Calculated properties

At the rMS-RPBEl level, V7Rh (space group I4/mmm) shows a density of states within about 0.2 eV of the Fermi level of 0.904 states/eV per atom.

At the hybrid DFT (HSE06) level, Ta4Nb3W (space group P4/mmm) shows a density of states within about 0.2 eV of the Fermi level of 1.008 states/eV per atom.

According to vdW-DF-cx, Ni3Au3Sn2 (space group Pm) (-0.8% biaxial strain parallel to (001)) has a density of states within about 0.2 eV of the Fermi level of 0.529 states/eV per atom.

At the DFT (r2SCAN) level, lead selenide (space group Pm-3m) (remark: doubtful) shows a density of states within about 0.2 eV of the Fermi level of 0.334 states/eV per atom.

At the DFT-PBEsol level, MgMnSi (space group P4/nmm) (under uniaxial strain of -1.2% in the [001] direction) shows a density of states within about 0.2 eV of the Fermi level of 0.529 states/eV per atom, a spin polarisation near the Fermi level of -11.43 %, a largest spin moment on one atom of 1.773 μB, a magnetocrystalline anisotropy (positive for an easy axis) of 0.077 meV/atom, a magnetocrystalline anisotropy per volume (positive for an easy axis) of 0.826 MJ/m³ and an orbital moment of the most magnetic element of 0.025 μB.

According to DFT (r2SCAN), molybdenum diphosphide (space group Cmc21) (at 9 GPa) has a density of states within about 0.2 eV of the Fermi level of 0.150 states/eV per atom.

At the DFT-PBEsol level, SrPdTl (space group P-62m) (remark: doubtful) shows a density of states within about 0.2 eV of the Fermi level of 0.425 states/eV per atom.

At the DFT-PBEsol level, ReFeAl (space group I4mm) (keeping the MnFeAl lattice) shows a density of states within about 0.2 eV of the Fermi level of 0.692 states/eV per atom and a mean Fermi velocity of 2.279 10⁵ m/s.

At the r²SCAN-L level, Zr3Au2In (space group P4/mmm) (under uniaxial strain of +1% in the [001] direction) shows a density of states within about 0.2 eV of the Fermi level of 0.913 states/eV per atom and a uniaxial stress, positive in tension of 0.563 GPa.

According to DFT-PBEsol, MnPd4Cu3Ni (space group Fmm2) (at 6 GPa) has a density of states within about 0.2 eV of the Fermi level of 0.635 states/eV per atom, a spin polarisation near the Fermi level of -2.03 % and a largest spin moment on one atom of 3.491 μB.

According to SOGGA11, Ni4CuSn2Sb (space group I4/mmm) has a density of states within about 0.2 eV of the Fermi level of 0.737 states/eV per atom.

According to DFT-PBEsol, Co2Ni (space group C2/m) has a density of states within about 0.2 eV of the Fermi level of 1.089 states/eV per atom, a spin polarisation near the Fermi level of -72.43 % and a largest spin moment on one atom of 1.651 μB.